With rev-vdW-DF2, we obtain for the band of the Si-O stretch of OH bonded to Si (mixed with the bend of OH bonded to Si; motion of the slab's own bonds; 6 modes per cell) at the reacting site before the step O-H* + Mo(NtBu)2(NMe2)2 → O-Mo(NtBu)2(NMe2)* + HNMe2 on α-cristobalite SiO2(101) with 4.9 single silanols per nm² (1.6 nm² cell) an average length of the stretching bonds of 1.645 angstrom.